At the DFT-r2SCAN level, V3RuIr6 (space group P21/m) shows a ΔEf of -0.49 eV atom⁻¹.

At the DFT-r2SCAN level, Al12Ir7La2 (space group No. 174) shows a ΔEf of -0.93 eV atom⁻¹.

According to DFT-r2SCAN, Gd (space group No. 166) has a ΔEf of 0.02 eV atom⁻¹.

According to r2SCAN+rVV10, Nd[B(OH)4](SO4)·2H2O (space group P21/m) has a ΔEf of -1.73 eV atom⁻¹.